- In2SSe2 monolayer, α-In2Se3 structure, selenium-indium-sulfur-indium-selenium from the bottom, in a form with sixfold metals and the middle anion off-centre, on the polar form's lattice: r2SCAN (remark: not checked against measurements) ΔE relative to the polar phase 96.80 meV per 5-atom cell
- single-layer α-In2Se3-structured GaInSe3 with atomic planes Se/Ga/Se/In/Se from the bottom up, reversed state with the fourfold cation uppermost, in-plane lattice held at the polar value, polar state having the fourfold cation beneath: PBEsol (remark: not checked against measurements) ΔE relative to the polar phase 352.50 meV per 5-atom cell, V(top vacuum) − V(bottom vacuum) 1.062 V
- single quintuple layer of Al2SSe2 in the α-In2Se3 type with S-Al-Se-Al-Se atomic sheets from the bottom, the polar form is the one with its fourfold metal below, in a form with sixfold metals and the middle anion off-centre, on its own relaxed lattice: LDA (remark: not checked against measurements) ΔE relative to the polar phase -34.08 meV per 5-atom cell
- an α-In2Se3-type monolayer of In2S2Se (S-In-Se-In-S from the bottom), in a form that is polar, but stacked as AbBaC, on its own relaxed lattice: r2SCAN (remark: not checked against measurements) ΔE relative to the polar phase 2.61 meV per 5-atom cell
- single-layer α-In2Se3-structured AlGaSe3 with atomic planes Se/Al/Se/Ga/Se from the bottom up, the polar form is the one with its fourfold metal below, in a form with sixfold metals and the middle anion off-centre, on the polar form's lattice: r²SCAN+rVV10 (remark: not checked against measurements) ΔE relative to the polar phase 25.81 meV per 5-atom cell
- α-In2Se3-type AlGaS2Se monolayer, atomic planes S/Al/Se/Ga/S from bottom to top, ref. polar phase with the 4-coordinated metal on the bottom, AbCaB stacking with both metals 6-coordinated and the central anion centred, fully relaxed lattice: r²SCAN+rVV10 (remark: not checked against measurements) ΔE relative to the polar phase 2.04 meV per 5-atom cell
- Ga2SSe2 monolayer, α-In2Se3 structure, selenium-gallium-sulfur-gallium-selenium from the bottom, in a form that is polar, but stacked as AbBaC, on the polar form's lattice: r²SCAN+rVV10 (remark: not checked against measurements) ΔE relative to the polar phase 12.23 meV per 5-atom cell
- single-layer α-In2Se3-structured AlInTe3 with atomic planes Te/Al/Te/In/Te from the bottom up, relative to the fourfold-metal-below polar form, a polar AbBaC stacking on its own relaxed lattice: PBEsol (remark: not checked against measurements; the gap closes away from the polar form, so it's sensitive to the k-mesh) ΔE relative to the polar phase 2.18 meV per 5-atom cell